DFT results

formula & symmetry & theory & result \\
\hline
CeBS$_3$ & Pna2$_1$, orthorhombic & r2SCAN & B–S nearest-neighbor distance 1.80 Å; Ce–S nearest-neighbor distance 2.89 Å \\
BeCr2O4 & Pnma & r²SCAN+U & Be–O nearest-neighbor distance 1.57 Å; Cr–O nearest-neighbor distance 1.97 Å \\
Ca$_2$Ga$_2$SiO$_6$(OH)$_2$ & I$\bar{4}$2m, tetragonal & r2SCAN & H–O nearest-neighbor distance 0.96 Å; Si–O nearest-neighbor distance 1.63 Å; Ga–O nearest-neighbor distance 1.82 Å; Ca–O nearest-neighbor distance 2.30 Å \\
PtSnTe & Pca2$_1$, orthorhombic & r2SCAN & Pt–Sn nearest-neighbor distance 2.68 Å; Pt–Te nearest-neighbor distance 2.73 Å \\